Within r²SCAN, trigonal RbBiO3 in P3 is found to have a magnetic moment of 0.0 μB/atom.
Within r2SCAN+U, orthorhombic CoCrO2(OH)2 in Fdd2 is found to have a calculated band gap of 1.5 eV.
orthorhombic La2SnS5 in Pbam was studied in a fit to the RPA's screening (on r2SCAN's bands), where its inverse range of the screening equals 1.30 Å⁻¹.
Li5AuAs2 in P63/mmc was studied in r²SCAN, where its density equals 4.70 g/cm³, its energy above competing phases equals 23 meV/atom and its cohesive energy equals 2.84 eV/atom.
trigonal CoAsO4 in P3121 was studied in r2SCAN+U, where its formation energy equals -1.2 eV/atom.
Bi3Te3BrCl2 in P31m was studied in r2SCAN+rVV10, where its magnetic moment equals 0.0 μB/atom.
Within PBE, cubic GdIr2 in Fd-3m is found to have a density of 16.34 g/cm³, an energy above competing phases of -164 meV/atom, a cohesive energy of 6.90 eV/atom and a states at Fermi level of 0.50 per eV per atom.
Within r2SCANh, trigonal Bi2S3 in P-3m1 is found to have a calculated band gap of 1.7 eV. Experiment gives Bi2S3 (orthorhombic, Pnma) a band gap of 1.25 eV.
Within HSE06, wurtzite MgTe in P63mc is found to have a calculated least direct gap of 3.31 eV. When it is measured, the band gap is 3.49 eV (β, wurtzite, direct).
Cu5Fe3Cr2S10 in P1 was studied in HSE06, where its volume equals 18 Å³/atom.
hexagonal LaFe2O3N in P6322 was studied in PBE, where its volume equals 14 Å³/atom.
trigonal Bi2UO6 in P-3m1 was studied in r2SCAN+rVV10, where its density equals 10.10 g/cm³, its energy above competing phases equals 47 meV/atom and its cohesive energy equals 5.36 eV/atom.
Within r²SCAN, cubic GdUIr4 in F-43m is found to have a formation energy of -0.7 eV/atom.
trigonal TlCo2SbO6 in P312 was studied in r²SCAN, where its density equals 6.09 g/cm³, its energy above competing phases equals 29 meV/atom and its cohesive energy equals 4.44 eV/atom.
Cs2PdI3Br3 in P4/mmm was studied in HSE06, where its calculated least direct gap equals 0.50 eV.
Within HSEsol, tetragonal CdGa2Te4 in I-42m is found to have a magnetic moment of 0.0 μB/atom.
Within r2SCAN+U+rVV10, Na2MnO4 in Cmcm is found to have a density of 2.97 g/cm³ and an energy above competing phases of 88 meV/atom.
Within r²SCAN, monoclinic TlBa2PaO6 in P21/c is found to have a magnetic moment of 0.0 μB/atom.
cubic perovskite TiSnO3 was studied in PBE, where its formation energy equals -2.2 eV/atom.
Within HSE06, orthorhombic SrSn2ICl5 in Ama2 is found to have a calculated band gap of 3.2 eV.
Within r²SCAN, Ca3Ru2Ga2Si4 in Immm is found to have a cohesive energy of 4.57 eV/atom and a states at Fermi level of 0.375 per eV per atom.
Within r²SCAN, hexagonal Zr5CuBi3 in P63/mcm is found to have a formation energy of -0.5 eV/atom.
Within QSGW with the vertex, Na2SiB3 in R-3m is found to have a band gap by QSGW with the vertex of 1.80 eV and a least direct gap by QSGW with the vertex of 1.98 eV.
CoBeB in Pmn21 was studied in PBEsol, where its magnetic moment equals 0.0 μB/atom.